Relaxed structures from a DFT study of Ge on As's site at the Ga core of the perfect 60° dislocation in GaAs (F-43m)

They can include metastable forms and reference structures, such as a clean host or a free molecule. Learned potentials proposed many of the starting structures, and made any amorphous part.

The defect in the dipole's cell (As287Ga288Ge, charge -1), relaxed in r2SCAN:
576
Lattice="18.9511 -19.7375 -0.8986 22.6495 19.7375 0.508 0 0 16.0337" pbc="T T T"
As 24.827 -0.435 -0.229
As 23.021 -3.706 0.012
Ga 18.338 -2.88 -0.001
Ga 25.335 -2.878 0.01
Ga 23.185 -6.17 0.141
As 16.101 -3.754 0.086
As 20.644 -16.861 0.21
Ga 23.024 -16.025 0.207
As 23.189 -13.558 0.236
As 25.608 -10.275 0.231
Ga 20.929 -9.451 0.223
As 20.877 -6.99 0.163
As 27.975 -6.919 0.205
Ga 16.269 -6.194 0.223
Ge 30.347 -3.413 0.197
Ga 16.122 -16.037 0.269
As 16.276 -13.582 0.327
Ga 25.554 -12.762 0.252
Ga 18.58 -12.74 0.266
As 18.625 -10.285 0.267
Ga 27.953 -9.425 0.27
Ga 30.313 -5.92 0.266
Ga 14.069 -9.481 0.386
As 14.013 -7.058 0.39
Ga 11.645 -3.019 0.415
As 11.138 -0.645 0.38
As 11.785 -10.289 0.512
Ga 32.79 -2.748 0.491
Ga 9.475 -6.369 0.621
As 7.162 -7.049 0.726
As 9.471 -3.987 0.745
As 40.423 -0.436 0.664
As 33.523 -0.332 0.738
Ga 35.906 0.444 0.694
As 36.463 2.867 0.839
Ga 5.169 -2.855 0.876
Ga 1.193 0.441 1.048
Ga 32.136 3.967 1.008
Ga 34.443 7.042 0.962
As 5.707 -0.438 1.073
Ga 8.133 0.333 1.066
As 8.823 2.745 1.138
As 29.901 3.106 1.144
As 32.13 6.357 1.061
Ga 27.562 7.075 1.241
Ga 29.814 10.281 1.165
Ga 11.359 3.456 1.266
As 11.316 6.005 1.251
Ga 13.654 6.93 1.327
As 13.657 9.447 1.276
As 27.522 9.496 1.258
Ga 16 10.278 1.349
Ga 25.33 13.59 1.341
Ga 25.445 3.746 1.413
As 18.406 6.153 1.409
As 25.312 6.191 1.354
Ga 20.712 6.984 1.404
As 20.669 9.445 1.377
Ga 22.973 10.284 1.352
As 23.027 12.74 1.381
As 16.061 12.764 1.354
Ga 18.418 13.56 1.397
As 25.502 16.042 1.42
As 14.447 -0.543 1.548
As 16.254 2.835 1.464
As 23.21 2.86 1.505
Ga 18.557 3.687 1.492
As 18.618 16.024 1.458
Ga 20.988 16.863 1.466
Ga 16.677 0.386 1.669
Ga 23.625 0.418 1.731
As 21.366 -0.441 1.751
As 28.253 -0.352 1.785
As 19.521 -3.716 2.025
Ga 21.799 -2.883 1.986
As 26.603 -3.646 2.072
Ga 14.934 -2.929 2.072
Ga 28.965 -2.777 2.087
Ga 30.262 0.89 2.061
Ga 19.535 -16.023 2.223
Ga 22.04 -12.732 2.241
As 22.095 -10.267 2.229
Ga 24.426 -9.448 2.223
As 17.422 -7.013 2.228
As 24.394 -6.974 2.161
Ga 19.701 -6.171 2.159
Ga 26.725 -6.126 2.175
As 17.2 -16.885 2.26
As 19.71 -13.564 2.263
Ga 15.18 -12.731 2.346
As 29.122 -10.313 2.292
Ga 17.484 -9.459 2.276
As 31.477 -6.891 2.297
As 15.2 -10.296 2.375
Ga 12.871 -6.265 2.412
As 12.751 -3.852 2.398
Ga 10.639 -9.521 2.539
Ga 33.847 -6.111 2.455
As 34.015 -3.626 2.487
As 10.614 -7.123 2.598
Ga 36.437 -2.868 2.57
As 36.97 -0.434 2.686
Ga 39.346 0.418 2.678
Ga 6.074 -6.206 2.754
Ga 8.461 -3.094 2.791
Ga 32.574 0.721 2.768
As 6.158 -3.775 2.854
Ga 35.46 3.786 2.862
As 35.539 6.209 2.944
As 2.269 -0.414 3.046
As 33.169 3.08 2.98
As 9.047 -0.726 3.092
Ga 4.647 0.438 3.075
As 5.205 2.865 3.107
Ga 7.654 3.623 3.137
Ga 30.995 7.115 3.089
As 30.965 9.517 3.146
Ga 28.76 3.9 3.165
As 7.761 6.115 3.161
As 28.717 6.31 3.227
Ga 10.141 6.899 3.234
As 12.669 2.707 3.31
As 24.112 9.459 3.348
Ga 12.494 10.331 3.263
Ga 26.394 10.307 3.279
As 26.426 12.743 3.328
Ga 13.149 0.237 3.431
As 26.59 2.924 3.428
Ga 14.99 3.638 3.424
As 14.88 6.123 3.355
As 21.883 6.16 3.413
Ga 17.207 6.969 3.399
Ga 24.161 7.009 3.363
As 17.18 9.446 3.362
Ga 19.508 10.266 3.381
As 19.571 12.732 3.398
Ga 21.898 13.567 3.394
Ga 24.43 16.89 3.44
As 19.767 2.858 3.522
Ga 22.041 3.704 3.494
As 22.096 16.025 3.459
As 17.9 -0.446 3.722
Ga 20.162 0.41 3.714
Ga 27.039 0.509 3.727
As 24.821 -0.431 3.784
As 23.012 -3.707 4.025
Ga 18.338 -2.88 4.007
Ga 25.319 -2.873 4.021
Ga 23.185 -6.17 4.148
As 16.101 -3.754 4.095
As 20.646 -16.859 4.219
Ga 23.025 -16.024 4.215
As 23.191 -13.557 4.244
As 25.611 -10.271 4.238
Ga 20.929 -9.451 4.231
As 20.876 -6.991 4.172
As 27.965 -6.914 4.21
Ga 16.269 -6.194 4.232
As 30.339 -3.433 4.205
Ga 16.12 -16.038 4.277
As 16.275 -13.583 4.336
Ga 25.556 -12.761 4.259
Ga 18.579 -12.741 4.274
As 18.624 -10.285 4.275
Ga 27.959 -9.43 4.276
Ga 30.315 -5.985 4.274
Ga 14.069 -9.481 4.395
As 14.013 -7.059 4.398
Ga 11.645 -3.019 4.423
As 11.138 -0.645 4.389
As 11.785 -10.29 4.52
Ga 32.871 -2.755 4.493
Ga 9.475 -6.369 4.63
As 7.162 -7.049 4.734
As 40.426 -0.436 4.673
As 33.497 -0.324 4.74
Ga 35.904 0.439 4.698
As 9.471 -3.987 4.753
As 36.459 2.865 4.846
Ga 5.169 -2.855 4.884
Ga 32.137 3.966 5.015
Ga 34.443 7.041 4.97
As 5.708 -0.439 5.081
Ga 8.133 0.333 5.074
Ga 1.195 0.442 5.057
As 8.823 2.745 5.146
As 32.13 6.356 5.069
As 29.901 3.109 5.153
Ga 27.562 7.075 5.249
Ga 29.814 10.281 5.173
Ga 11.359 3.455 5.275
As 11.317 6.004 5.259
Ga 13.655 6.925 5.337
As 13.66 9.442 5.285
As 27.523 9.496 5.266
Ga 25.331 13.59 5.349
Ga 25.443 3.748 5.426
As 18.406 6.152 5.417
As 25.312 6.193 5.365
Ga 20.712 6.983 5.413
As 20.67 9.445 5.385
Ga 16.003 10.275 5.358
Ga 22.973 10.284 5.36
As 23.027 12.74 5.389
As 16.065 12.762 5.36
Ga 18.423 13.559 5.406
As 25.503 16.042 5.428
As 16.254 2.834 5.472
As 23.21 2.861 5.515
Ga 18.556 3.687 5.501
As 18.623 16.023 5.465
Ga 20.993 16.864 5.475
As 14.446 -0.543 5.556
Ga 16.676 0.386 5.678
Ga 23.621 0.42 5.743
As 21.363 -0.44 5.761
As 28.272 -0.362 5.782
As 19.519 -3.716 6.035
Ga 21.795 -2.882 5.998
As 26.61 -3.654 6.072
Ga 14.933 -2.929 6.081
Ga 28.965 -2.78 6.134
Ga 30.265 0.9 6.078
Ga 19.536 -16.023 6.231
Ga 22.04 -12.732 6.249
As 22.095 -10.267 6.237
Ga 24.427 -9.45 6.232
As 17.422 -7.013 6.236
As 24.393 -6.974 6.169
Ga 19.701 -6.171 6.168
Ga 26.724 -6.134 6.191
As 17.199 -16.884 6.268
As 19.71 -13.564 6.271
As 29.121 -10.315 6.301
Ga 17.484 -9.46 6.285
As 31.48 -6.888 6.316
Ga 15.18 -12.731 6.354
As 15.2 -10.296 6.384
Ga 12.871 -6.266 6.42
As 12.75 -3.853 6.407
Ga 10.639 -9.522 6.548
Ga 33.857 -6.122 6.462
As 34.017 -3.637 6.512
As 10.614 -7.123 6.606
Ga 36.45 -2.866 6.576
As 36.966 -0.432 6.693
Ga 39.347 0.419 6.685
Ga 6.074 -6.206 6.763
Ga 8.461 -3.094 6.799
Ga 32.571 0.725 6.788
As 6.159 -3.775 6.863
Ga 35.461 3.786 6.87
As 33.17 3.083 6.989
As 35.539 6.21 6.952
As 9.047 -0.727 7.101
As 2.27 -0.414 7.055
Ga 4.648 0.438 7.084
As 5.205 2.865 7.115
Ga 7.654 3.623 7.146
Ga 30.995 7.114 7.097
Ga 28.76 3.902 7.176
As 7.762 6.115 7.17
As 28.717 6.311 7.236
Ga 10.142 6.895 7.242
As 30.964 9.516 7.155
As 12.67 2.706 7.318
Ga 12.493 10.322 7.267
Ga 26.394 10.307 7.287
As 26.426 12.743 7.336
Ga 13.149 0.237 7.439
As 26.596 2.912 7.432
Ga 14.991 3.637 7.434
As 14.881 6.121 7.365
As 21.883 6.16 7.422
Ga 17.208 6.967 7.408
Ga 24.16 7.011 7.372
As 17.182 9.444 7.371
As 24.112 9.459 7.357
Ga 19.509 10.265 7.39
As 19.573 12.73 7.407
Ga 21.9 13.566 7.403
Ga 24.432 16.89 7.448
As 19.766 2.858 7.531
Ga 22.04 3.703 7.503
As 22.098 16.024 7.468
As 17.899 -0.446 7.73
Ga 20.16 0.41 7.724
Ga 27.049 0.492 7.738
As 24.825 -0.434 7.791
As 23.019 -3.707 8.031
Ga 18.336 -2.881 8.017
Ga 25.33 -2.873 8.034
As 16.1 -3.754 8.103
As 20.645 -16.86 8.227
Ga 23.025 -16.024 8.223
As 25.61 -10.272 8.248
Ga 20.93 -9.451 8.239
As 20.877 -6.99 8.18
As 27.962 -6.918 8.224
Ga 16.269 -6.194 8.24
Ga 23.186 -6.17 8.159
As 30.341 -3.437 8.212
Ga 16.121 -16.038 8.286
As 16.276 -13.582 8.344
As 23.191 -13.557 8.253
Ga 25.556 -12.762 8.269
Ga 18.58 -12.741 8.283
As 18.625 -10.285 8.284
Ga 27.958 -9.435 8.288
Ga 30.309 -5.992 8.291
Ga 14.069 -9.481 8.403
As 14.012 -7.059 8.407
Ga 11.645 -3.02 8.432
As 11.137 -0.646 8.397
As 11.785 -10.289 8.529
Ga 32.878 -2.747 8.512
Ga 9.474 -6.369 8.638
As 7.162 -7.049 8.742
As 40.423 -0.436 8.681
Ga 35.908 0.44 8.711
As 9.471 -3.987 8.761
As 33.499 -0.321 8.753
Ga 5.17 -2.855 8.893
As 36.46 2.866 8.855
Ga 32.137 3.967 9.025
Ga 34.443 7.042 8.978
As 5.709 -0.439 9.09
Ga 8.135 0.332 9.083
Ga 1.194 0.442 9.065
As 32.13 6.357 9.078
As 8.823 2.745 9.155
As 29.901 3.111 9.163
Ga 29.814 10.281 9.181
Ga 11.36 3.454 9.283
As 11.317 6.004 9.268
Ga 13.655 6.925 9.345
Ga 27.562 7.075 9.259
As 13.66 9.444 9.293
As 27.522 9.496 9.275
Ga 25.446 3.743 9.43
As 18.407 6.152 9.425
As 25.313 6.189 9.371
Ga 20.712 6.983 9.421
As 20.671 9.444 9.394
Ga 16.004 10.272 9.367
Ga 22.974 10.283 9.369
As 23.029 12.74 9.397
As 16.066 12.759 9.372
Ga 18.425 13.557 9.414
Ga 25.332 13.59 9.357
As 25.505 16.042 9.436
As 16.254 2.833 9.481
As 23.211 2.859 9.522
Ga 18.556 3.686 9.51
As 18.622 16.022 9.475
Ga 20.994 16.863 9.483
As 14.446 -0.543 9.565
Ga 16.676 0.385 9.687
As 21.365 -0.441 9.768
As 28.272 -0.362 9.796
Ga 23.624 0.418 9.754
As 19.521 -3.716 10.041
Ga 21.798 -2.883 10.005
As 26.611 -3.654 10.084
Ga 14.933 -2.929 10.089
Ga 28.965 -2.779 10.149
Ga 30.266 0.901 10.084
Ga 19.535 -16.023 10.24
As 22.095 -10.267 10.246
Ga 24.427 -9.45 10.243
As 17.422 -7.013 10.244
As 24.393 -6.974 10.18
Ga 19.701 -6.171 10.177
Ga 26.724 -6.134 10.208
As 17.199 -16.884 10.277
As 19.71 -13.564 10.28
Ga 22.04 -12.732 10.258
As 29.121 -10.315 10.312
Ga 17.484 -9.46 10.293
As 31.479 -6.887 10.328
Ga 15.181 -12.731 10.363
As 15.2 -10.296 10.392
Ga 12.871 -6.265 10.429
As 12.75 -3.853 10.416
Ga 33.856 -6.122 10.472
As 34.016 -3.638 10.525
Ga 10.639 -9.521 10.556
As 10.614 -7.123 10.615
Ga 36.449 -2.866 10.587
As 36.964 -0.433 10.706
Ga 39.346 0.419 10.695
Ga 6.074 -6.207 10.771
Ga 8.461 -3.094 10.808
Ga 32.569 0.726 10.804
As 6.159 -3.775 10.872
Ga 35.461 3.786 10.881
As 33.171 3.083 10.998
As 35.539 6.21 10.961
As 9.047 -0.727 11.11
As 2.27 -0.414 11.062
Ga 4.648 0.438 11.092
As 5.205 2.865 11.124
Ga 30.996 7.115 11.106
Ga 7.654 3.623 11.154
Ga 28.761 3.902 11.189
As 7.761 6.114 11.179
As 28.717 6.311 11.245
As 30.965 9.517 11.163
As 12.669 2.706 11.327
Ga 10.142 6.894 11.251
Ga 12.492 10.322 11.277
Ga 26.394 10.307 11.296
As 26.426 12.743 11.345
Ga 13.149 0.236 11.448
As 26.595 2.915 11.44
Ga 14.991 3.636 11.441
As 14.881 6.12 11.372
As 21.883 6.16 11.43
Ga 17.208 6.967 11.416
Ga 24.161 7.008 11.379
As 17.182 9.443 11.379
As 24.113 9.458 11.365
Ga 19.51 10.265 11.397
As 19.574 12.73 11.415
Ga 21.901 13.566 11.411
As 19.767 2.857 11.539
Ga 22.042 3.703 11.511
As 22.099 16.024 11.476
Ga 24.432 16.89 11.456
As 17.901 -0.446 11.738
Ga 20.162 0.409 11.732
As 24.826 -0.434 11.798
Ga 27.049 0.5 11.755
As 23.018 -3.706 12.037
Ga 18.338 -2.881 12.024
As 16.101 -3.754 12.111
Ga 25.329 -2.875 12.052
As 20.645 -16.86 12.235
Ga 23.025 -16.024 12.232
Ga 20.929 -9.451 12.248
As 20.876 -6.991 12.188
As 27.963 -6.916 12.237
Ga 16.269 -6.194 12.249
Ga 23.185 -6.17 12.169
As 30.329 -3.431 12.217
Ga 16.12 -16.038 12.295
As 23.19 -13.557 12.262
Ga 25.555 -12.762 12.277
Ga 18.579 -12.741 12.292
As 18.624 -10.285 12.292
As 25.61 -10.272 12.257
Ga 27.958 -9.432 12.299
Ga 30.311 -5.985 12.307
As 16.275 -13.583 12.353
Ga 14.07 -9.481 12.412
As 14.013 -7.058 12.415
Ga 11.645 -3.019 12.441
As 11.138 -0.645 12.406
As 11.785 -10.289 12.537
Ga 32.869 -2.756 12.529
Ga 9.475 -6.369 12.647
As 40.426 -0.436 12.689
Ga 35.902 0.439 12.724
As 7.162 -7.049 12.751
As 9.471 -3.987 12.77
As 33.492 -0.324 12.767
Ga 5.169 -2.855 12.901
As 36.459 2.865 12.865
Ga 32.137 3.967 13.035
Ga 34.444 7.042 12.987
As 5.708 -0.439 13.098
Ga 8.134 0.332 13.091
Ga 1.195 0.442 13.072
As 32.131 6.357 13.086
As 8.823 2.744 13.164
As 29.904 3.104 13.172
Ga 29.814 10.281 13.19
Ga 11.359 3.454 13.292
As 11.317 6.003 13.277
Ga 27.562 7.076 13.267
As 13.661 9.44 13.3
As 27.522 9.496 13.284
Ga 25.446 3.743 13.44
As 18.406 6.152 13.434
As 25.313 6.19 13.379
Ga 13.655 6.924 13.351
Ga 20.712 6.983 13.429
As 20.67 9.445 13.402
Ga 16.003 10.274 13.374
Ga 22.973 10.283 13.377
As 23.028 12.74 13.406
As 16.065 12.76 13.382
Ga 18.423 13.558 13.421
Ga 25.331 13.59 13.366
As 25.503 16.042 13.445
As 16.254 2.834 13.489
As 23.211 2.859 13.53
Ga 18.557 3.686 13.518
As 18.625 16.021 13.483
Ga 20.995 16.863 13.489
As 14.447 -0.543 13.573
Ga 16.677 0.386 13.695
As 21.366 -0.441 13.776
As 28.266 -0.362 13.794
Ga 23.626 0.417 13.76
Ga 21.8 -2.883 14.013
As 19.522 -3.716 14.05
As 26.624 -3.644 14.082
Ga 14.934 -2.929 14.098
Ga 30.261 0.893 14.106
Ga 19.535 -16.023 14.248
As 24.395 -6.973 14.187
Ga 19.701 -6.171 14.185
Ga 26.724 -6.124 14.221
Ga 28.995 -2.768 14.208
As 17.2 -16.885 14.285
As 19.71 -13.564 14.288
Ga 22.04 -12.732 14.267
As 22.094 -10.267 14.254
As 29.121 -10.315 14.321
Ga 17.484 -9.459 14.302
Ga 24.426 -9.448 14.251
As 17.422 -7.013 14.253
As 31.476 -6.896 14.341
Ga 15.18 -12.73 14.372
As 15.2 -10.295 14.401
Ga 12.871 -6.265 14.437
As 12.751 -3.852 14.424
Ga 33.848 -6.112 14.477
As 34.018 -3.63 14.546
Ga 10.639 -9.521 14.565
As 10.614 -7.123 14.623
Ga 36.44 -2.869 14.59
As 36.969 -0.435 14.712
Ga 39.345 0.418 14.701
Ga 6.074 -6.206 14.78
Ga 8.461 -3.094 14.817
Ga 32.569 0.723 14.826
As 6.158 -3.775 14.88
Ga 35.461 3.786 14.89
As 33.17 3.083 15.006
As 35.539 6.21 14.97
As 9.047 -0.727 15.118
As 2.269 -0.414 15.071
Ga 4.646 0.438 15.101
As 5.204 2.865 15.132
Ga 30.995 7.115 15.114
Ga 7.653 3.623 15.162
Ga 28.761 3.902 15.192
As 7.761 6.114 15.187
As 30.965 9.517 15.172
As 12.669 2.707 15.335
As 28.717 6.311 15.253
Ga 10.141 6.897 15.259
Ga 12.493 10.327 15.279
Ga 26.394 10.307 15.304
As 26.595 2.916 15.449
Ga 14.991 3.638 15.45
As 14.88 6.123 15.381
As 21.883 6.16 15.439
Ga 17.207 6.969 15.424
Ga 24.161 7.009 15.387
As 17.18 9.445 15.388
As 24.112 9.459 15.373
Ga 19.508 10.266 15.406
As 19.571 12.731 15.424
As 26.426 12.743 15.353
Ga 21.898 13.566 15.42
Ga 13.149 0.237 15.456
As 19.767 2.857 15.547
Ga 22.042 3.703 15.519
As 22.096 16.024 15.485
Ga 24.43 16.89 15.465
As 17.901 -0.446 15.747
Ga 20.162 0.41 15.739
Ga 27.05 0.498 15.754
